DFT results

r2SCAN gives cubic PuGe3 [Pm-3m] a ΔEf of -0.4 eV atom⁻¹.
r2SCAN gives tetragonal Tm4RuCd3 [P4/mmm] a ΔEf of -0.4 eV atom⁻¹.